DFT results

Fd-3m Lu2Ti2O7(110) on Fd-3m Ge(110); r2SCAN+rVV10; work of separation 0.856 J/m²; shortest distance across 1.94 Å; interface dipole -1.21 eV
Ba3V2O8(01-15) deposited on cubic CuI(110); r2SCAN+rVV10; work of separation 0.465 J/m²; shortest distance across 1.89 Å; interface dipole -0.645 eV
Fm-3m NaI(110) on F-43m AlP(110); r2SCAN+rVV10; work of separation 0.313 J/m²; shortest distance across 2.71 Å; interface dipole -0.825 eV
Fm-3m AgCl(110) on I-42d CuGaS2(110); r2SCAN+rVV10; work of separation 0.958 J/m²; shortest distance across 2.33 Å; interface dipole -0.411 eV
Cmcm ScSi(111) on F-43m LuNiSb(110); r2SCAN+rVV10 (remark: this method failed a lab check: work of separation); work of separation 2.07 J/m²
NbGe2(10-10) deposited on LaH2(110); r2SCAN+rVV10; work of separation 1.94 J/m²; shortest distance across 1.96 Å; contact potential 2.06 eV
Ca4As2O(001) deposited on TlCl(110), coincidence cell 2; r2SCAN+rVV10; work of separation 0.985 J/m²; shortest distance across 2.61 Å; interface dipole -0.970 eV
I-42d MgGeP2(001) on Pm-3m SrTiO3(110), fit 4; r2SCAN+rVV10; work of separation 1.13 J/m²; shortest distance across 1.72 Å; interface dipole 1.12 eV
Ba2PbO4(001) deposited on KHgF3(100), coincidence cell 2; r2SCAN+rVV10; work of separation 1.73 J/m²; shortest distance across 2.14 Å; interface dipole -0.243 eV
Co2FeSi(110) deposited on Cu3VS4(110); r2SCAN+rVV10 (remark: this method failed a lab check: work of separation); work of separation 1.47 J/m²
F-43m ZnS(110) on P4mm BaTiO3(100); r2SCAN+rVV10; work of separation 0.707 J/m²; shortest distance across 2.08 Å; interface dipole 0.627 eV
hexagonal MoS2(0001) deposited on BaGeO3(001); r2SCAN+rVV10; work of separation 0.342 J/m²; shortest distance across 3.01 Å; interface dipole 0.460 eV
ZnIn2Se4(100) deposited on KZnF3(100); r2SCAN+rVV10; work of separation 0.252 J/m²; shortest distance across 2.65 Å; interface dipole -0.922 eV
Fm-3m Al(110) on I-42d ZnCN2(110); r2SCAN+rVV10 (remark: this method failed a lab check: work of separation); work of separation 0.725 J/m²
MgH2(110) deposited on ZnSe2(110), coincidence cell 2; r2SCAN+rVV10; work of separation 0.974 J/m²; shortest distance across 1.48 Å; interface dipole -0.542 eV
Pm-3m ZrIr3(100) on Pm-3m HfIr3(100), fit 2; r2SCAN+rVV10; work of separation 7.19 J/m²; shortest distance across 2.77 Å; contact potential 0.268 eV
ScPtSb(100) deposited on KCl(100); r2SCAN+rVV10; work of separation 0.550 J/m²; shortest distance across 3.02 Å; interface dipole 2.27 eV
Tl(0001) deposited on Cu(100); r2SCAN+rVV10; work of separation 1.87 J/m²; shortest distance across 2.63 Å; contact potential -0.839 eV
PtTe(0001) deposited on ZrAl3(001); r2SCAN+rVV10; work of separation 1.34 J/m²; shortest distance across 2.74 Å; contact potential 0.506 eV
Fm-3m Al(100) on Im-3 IrP3(100); r2SCAN+rVV10 (remark: this method failed a lab check: work of separation); work of separation 2.04 J/m²
TaP(101) deposited on PrMg2(111), coincidence cell 3; r2SCAN+rVV10; work of separation 3.27 J/m²; shortest distance across 2.51 Å; contact potential 2.37 eV
AlInN2(100) [wurtzite (11-20)] deposited on ZnAs2(100); r2SCAN+rVV10; work of separation 1.27 J/m²; shortest distance across 1.97 Å; interface dipole -0.658 eV
Im-3m Li(111) on P63/mmc Pm(0001); r2SCAN+rVV10; work of separation 1.29 J/m²; shortest distance across 3.05 Å; contact potential -0.459 eV
TiC(100) deposited on YN(100); r2SCAN+rVV10 (remark: this method failed a lab check: work of separation); work of separation 0.893 J/m²
ZnSiN2(100) deposited on Ar(100), coincidence cell 3; r2SCAN+rVV10; work of separation 0.165 J/m²; shortest distance across 3.19 Å; interface dipole 0.362 eV
YGa2(10-11) deposited on K3Bi(10-10); r2SCAN+rVV10 (remark: this method failed a lab check: work of separation); work of separation 0.656 J/m²
Ta4AlC3(0001) deposited on AlF3(0001); r2SCAN+rVV10 (remark: this method failed a lab check: work of separation); work of separation 1.76 J/m²
Ba2ZnN2(001) deposited on NaInSe2(10-14); r2SCAN+rVV10; work of separation 0.742 J/m²; shortest distance across 3.25 Å; interface dipole -2.02 eV
Ni3N(0001) deposited on BaMoO3(110); r2SCAN+rVV10; work of separation 2.31 J/m²; shortest distance across 1.76 Å; contact potential 2.13 eV
Mo2N(101) deposited on Ta2O5(110); r2SCAN+rVV10 (remark: this method failed a lab check: work of separation); work of separation 2.19 J/m²
TiC(100) deposited on CdZnTe2(112) [zincblende (110)]; r2SCAN+rVV10 (remark: this method failed a lab check: work of separation); work of separation 0.544 J/m²
Fm-3m MgO(100) on P63/mmc YCuO2(11-20); r2SCAN+rVV10; work of separation 1.06 J/m²; shortest distance across 2.26 Å; interface dipole 0.323 eV